When AgAu2In (F222) is calculated with DFT-PBEsol, the DOS within ~0.4 eV of EF is 0.275 states/eV per atom and the excess enthalpy over a mechanical mixture of I4/mmm Au3In and I4/mmm Ag3In is -35.24 meV atom⁻¹.
We ran DFT (LDA) on a neutral native Ti interstitial (Ti_{i}) in AgTi (P4/nmm, no. 129) (32-atom cell) and found that its DOS within ~0.4 eV of EF is 0.633 states/eV per atom.
When a neutral vacant Ti site (Va_{Ti}) in PdTiSi2 (Pmc21, no. 26) (32-atom cell) is calculated with optB88-vdW, the DOS within ~0.4 eV of EF is 0.458 states/eV per atom.
We ran DFT-PBEsol on a neutral Mn-on-Pd antisite (Mn_{Pd}) (site 1 of 2) in Pd2Mn (Pnma, no. 62) (24-atom cell) and found that its DOS within ~0.4 eV of EF is 0.540 states/eV per atom, its spin polarization near the Fermi level is -2.96 %, its total spin magnetic moment of the cell is 4.342 μ_B and its maximum atom-resolved spin moment is 3.732 μ_B.
We ran DFT-r2SCAN on OsO2 (P42/mnm) and found that its DOS within ~0.4 eV of EF is 0.462 states/eV per atom.
We ran DFT-PBEsol on Ru3ThB2 (P6/mmm, no. 191) and found that its DOS within ~0.4 eV of EF is 0.691 states/eV per atom.
We ran DFT-r2SCAN on HfNbC2 (P4/mmm) and found that its DOS within ~0.4 eV of EF is 0.259 states/eV per atom.
We ran DFT-r2SCAN on substitutional Fe on the Nb site (Fe_{Nb}) in NiNbSi (F-43m, no. 216) (1 in 8) (remark: doubtful) and found that its DOS within ~0.4 eV of EF is 0.672 states/eV per atom and its spin polarization near the Fermi level is -7.02 %.
We ran DFT (LDA) on a neutral vacant Al site (Va_{Al}) in B32 AlLi (32-atom cell) and found that its DOS within ~0.4 eV of EF is 0.191 states/eV per atom.
We ran optB88-vdW on PtPdGe (Cm, no. 8) and found that its DOS within ~0.4 eV of EF is 0.241 states/eV per atom.
When substitutional Sb on the Te site (Sb_{Te}) (site 4 of 4) in ReMo3Te8 (Pmm2, no. 25) (12.5% Sb) is calculated with optB86b-vdW, the DOS within ~0.4 eV of EF is 0.513 states/eV per atom.
We ran DFT-PBEsol on a neutral N vacancy in HfNbCN (P-6m2) (32-atom cell) and found that its DOS within ~0.4 eV of EF is 0.262 states/eV per atom.